## aqueous cleavage of the Si-O bond of SiF2-O in the ring SiF2O(SiH2O)3 (a cluster model of SiO2) by HF, 1 M etchant, 3 more waters treated explicitly, associative channel
ωB97M-V/SMD//B3LYP-D4 results
remark: this method missed its lab check
Gibbs energy barrier at 25 °C (largest rise from the reactants or any minimum reached first): 42.1 kJ/mol
log10 of the Eyring rate per bond in s⁻¹ (25 °C, 1 mol/L of etchant): 5.4
log10 of the second-order Eyring rate constant per bond in L mol⁻¹ s⁻¹ (25 °C, dilute limit): 5.4

## CH₃O* on CH₂CHCH₂-precovered Rh(111), 3.0 CH₂CHCH₂ nm⁻², supercell area of 1.01 nm²
r2SCAN+rVV10//rev-vdW-DF2 results
remark: the same calculation in rev-vdW-DF2 missed its lab check on clean surfaces; the slab's lower magnetic state isn't used
formation energy (against CH4(g), H2O(g) and H2(g)): 0.96 eV
change in adsorption energy from the clean surface (positive if weaker): 0.16 eV

## alpha-quartz silicon(IV) oxide, Mg-for-Si substitution (Mg_Si), charge -1, spin 1/2, about C1 symmetry, nucleus: O with 1 Si at 1.57 Å and 1 Mg at 1.88 Å, 2.76 Å from the atom with the most spin
r2SCAN on HSE06 geometries results
remark: HSE06, which gave the structure, may spread the hole too far
quadrupole coupling eQVzz/h of ¹⁷O: 3.39 MHz
net spin on the atom (in its Voronoi cell): 0.216 electrons

## aqueous Si(OH)₃-CH₂SiH₃ + H₃O⁺ acid hydrolysis reaction (Si–C cleavage, cluster model of SiC or SiCO), dissociative mechanism, 3 additional explicit waters, etchant concentration 1 mol/L
ωB97M-V/C-PCM//B3LYP-D4 results
remark: this method missed its lab check; the change with temperature is unreliable; probably too high, as the hydronium must stay beside the bond
log10 of the Eyring rate per bond in s⁻¹ (80 °C, 1 mol/L of etchant): -12.5
log10 of the Eyring rate per bond in s⁻¹ (160 °C, 1 mol/L of etchant): -9.7

## Cu₂O(100) with 5.6 bridging OH/nm² (model of native copper oxide), bis(ethylcyclopentadienyl)ruthenium adsorbed on a full inhibitor layer of butanethiol (bound by BuSH + OH* → C4H9S* + H2O; 5.6 per nm²), less one molecule per cell,, surface cell area 1.43 nm²
transition-state theory on HSE06-D3(BJ)//r2SCAN+rVV10 results
remark: not checked against measurements; with estimated vibrations
Arrhenius activation energy of molecular desorption (250 °C): 0.56 eV
log10 of the rate constant of molecular desorption in s⁻¹ (150 °C): 11.5
log10 of the rate constant of molecular desorption in s⁻¹ (250 °C): 12.8

## amorphous In-Ga-Zn-O (In:Ga:Zn = 1:1:4), O atom (bonded to 2 In and 2 Zn; 2.99 Å from the defect) at an O vacancy (charge +2; the missing O was bonded to 1 In, 1 Ga and 2 Zn; nearest metals Ga at 2.0 Å, Zn at 2.1 Å, Zn at 2.6 Å, In at 2.7 Å and Zn at 3.2 Å)
r²SCAN results
remark: such values missed their lab check; a learned potential made the glass; includes a lasting rearrangement of the glass
quadrupole coupling C_Q of ¹⁷O: 3.97 MHz
field-gradient asymmetry η: 0.32

## indium gallium oxide (amorphous, 1 In per 1 Ga), O atom (bonded to 1 In and 2 Ga at 1.85 to 2.05 Å), no defects, quench #1
r2SCAN with semicore states results
remark: such values missed their lab check; a learned potential made the glass
quadrupole coupling C_Q of ¹⁷O: 5.75 MHz

## hydroxylated monoclinic ZrO2(-111), with 4.5 bridging OH per nm², carrying the product of O-H* + MoO2Cl2 → O-MoO2Cl* + HCl, reaction MoO2Cl* + H2 → MoHO2* + HCl, 1.33 nm² surface unit cell, gas-phase pressure of 10 Pa
transition-state theory on ωB97M-V//r2SCAN+rVV10 results
remark: not checked against measurements; the precursor's own reaction is doubtful
log10 of the net rate per site in s⁻¹, ignoring competing reactions (150 °C): -16.8
log10 of the net rate per site in s⁻¹, ignoring competing reactions (250 °C): -13.1
log10 of the net rate per site in s⁻¹, ignoring competing reactions (350 °C): -10.5
log10 of the net rate per site in s⁻¹, ignoring competing reactions (450 °C): -8.7

## hydroxylated α-Al₂O₃(0001) (15.3 bridging OH/nm²), band of the bend of OH bonded to two Al and Mo (the 2nd highest in wavenumber of 4 such; one mode per cell) at the reacting site after the step O-H* + MoOCl4 → O-MoOCl3* + HCl, 1.4 nm² surface cell
rev-vdW-DF2 results
remark: such values missed their lab check in r2SCAN+rVV10; the product may have lower forms
harmonic wavenumber: 1050 cm-1

## bare Si(001)-2×1, band of the wag of SbH2 bonded to Si (one mode per cell) at the reacting site after the step SbH3(g) → SbH2* + H* (at the two atoms of one dimer (bare Si and bare Si)), 2.4 nm² surface cell
r2SCAN+rVV10 results
remark: the product may have lower forms
harmonic wavenumber: 512 cm-1
harmonic wavenumber with D in place of H: 401 cm-1

## amorphous In-Ga-Zn-O (In:Ga:Zn = 2:3:1), Ga atom (neighbours O at 1.84, 2.00, 2.03 and 2.10 Å; H at 1.61 Å; nearest metal In at 3.08 Å; 1.61 Å from the defect) at an O vacancy holding one H (charge +1; as H on metal; the missing O was bonded to 1 In and 2 Ga; nearest metals Ga at 1.8 Å, In at 2.2 Å, Ga at 2.9 Å, Ga at 3.4 Å and Ga at 3.6 Å)
HSE06 ΔSCF on r2SCAN geometries results
remark: not checked against measurements; a learned potential made the glass; includes a lasting rearrangement of the glass; without the cell's charged background, about 0.2 eV higher per unit of positive charge
core-level Ga 2p binding-energy shift (relative to its element's mean in the defect-free film): 0.26 eV

## indium zinc oxide (amorphous, 1 In per 3 Zn), O atom (bonded to 1 In and 3 Zn; 3.89 Å from the defect) at an O vacancy holding one H (charge -1; as H on metal; the missing O was bonded to 1 In and 3 Zn; nearest metals Zn at 1.5 Å, Zn at 1.8 Å, In at 2.0 Å, Zn at 2.5 Å and Zn at 3.1 Å)
r²SCAN results
remark: such values missed their lab check; a learned potential made the glass; it may ionize in a larger cell; metals trap two of the electrons, and in HSE06 such forms are almost never as stable as charge +1
quadrupole coupling C_Q of ¹⁷O: 2.64 MHz
field-gradient asymmetry η: 0.50